Calculated properties

1. atomic H on Rh(211) pre-covered by 1,1,1,5,5,5-hexafluoropentane-2,4-dionate at 1.7 per nm², 1.78 nm² cell, hfac: hexafluoroacetylacetonate: rev-vdW-DF2 (remark: this method missed its lab check on clean surfaces; the layer has a lower arrangement that the search missed; the search may have missed a lower arrangement of the layer; the clean surface's cell may differ in width) change in adsorbate binding energy from the clean surface (positive = weakened, negative = strengthened) 0.02 eV